We ran vdW-DF2 on KLi2F3 (I4/mmm) and found that its harmonic average of the effective mass of holes over crystal directions is 2.143 m_0.
When InSb2S4F (C2/m) is calculated with LDA, the harmonic average of the effective mass of holes over crystal directions is 0.909 m_0.
When Y2Ag2TeS3 (Cm) is calculated with r2SCAN, the harmonic average of the effective mass of holes over crystal directions is 0.515 m_0, the G_VRH is 28.55 GPa, the E_VRH is 74.73 GPa, the YAgS2–YAgTe2 mixing energy (P-421m endmembers as reference) is 25.43 meV per atom, the Poisson's ratio νH in the Hill approximation is 0.309 and the longitudinal sound velocity vl (polycrystalline) is 4.369 km/s.
We ran PBEsol on Rb2Li2ZnCdSe4 (C222) and found that its harmonic average of the effective mass of holes over crystal directions is 0.554 m_0, its G_VRH is 15.31 GPa, its E_VRH is 38.45 GPa, its maximum zone-centre vibrational frequency of the computational cell is 366.9 1/cm, its RbLiZnSe2–RbLiCdSe2 mixing energy (I-4m2 endmembers as reference) is -2.806 meV per atom and its Poisson's ratio νH in the Hill approximation is 0.256.
We ran r2SCAN+rVV10 on an atomically thin sheet of Sb6S4Se2Te3 (Cm) (2-layer) and found that its harmonic average of the effective mass of holes over crystal directions is 0.510 m_0.
We ran LDA on K2HgCl4 (C2/m) (remark: doubtful) and found that its harmonic average of the effective mass of holes over crystal directions is 1.688 m_0.
When SrAuP (P213) is calculated with PBEsol, the harmonic average of the effective mass of holes over crystal directions is 0.615 m_0, the G_VRH is 20.48 GPa, the E_VRH is 55.38 GPa, the C11 is 80.95 GPa and the C12 is 53.19 GPa.
We ran r2SCAN on GaAlSeS (P3m1) and found that its harmonic average of the effective mass of holes over crystal directions is 0.584 m_0.